DFT results

formula	symmetry	case	functional	remark	net magnetic moment of the simulation cell (spin only) [μB]	largest single-site spin moment (m_max) [μB]
2H-MoSe2	P63/mmc	Re substituting for Mo, 1 in 8	r²SCAN	doubtful	0.124	0.061
YGa2N3	P3m1	Zn substituting for Ga (site 2 of 2), 1 in 8	PBE	-	0.998	0.162
monoclinic GaAlO3	-	N atom occupying an O lattice site (next to 3 Al and 1 Ga), 8.33% N doping	PBEsol+D3(BJ)	-	1	0.555
CrF3	R-3c	neutral Cr vacancy, 32-atom cell	PBE	-	18	2.223
AlB2P3	P3m1	Pb atom occupying an Al lattice site, sublattice concentration 1/4	PBE+D3	doubtful	0.005	0.000
GaAlPAs	P3m1	S atom occupying an As lattice site, sublattice concentration 1/9	PBEsol	doubtful	0.267	0.009
B-Ta2O5	C2/c	N atom occupying an O lattice site (site 1 of 3), 10% N doping	SCAN	-	1	0.548
orthorhombic BaSi2	-	neutral missing Ba atom (9-fold site), supercell of 24 atoms	PBE	doubtful	0.163	0.013
fluorite SrF2	-	neutral missing F atom, supercell of 24 atoms	RPBE	-	1	0.205
β-Si3N4	-	Ga atom occupying a Si lattice site, 8.33% Ga doping	PBE+D4	doubtful	0.000	0.000
alpha-LiAlO2	R-3m	Ge atom occupying an Al lattice site, +1% biaxial strain in the (0001) plane (cubic {111}), 1 in 13 substituted	vdW-DF-C09	-	1	0.307
MgZn4O5	R3m	neutral missing Zn atom (site 1 of 4), supercell of 30 atoms	PBE	-	1.901	0.322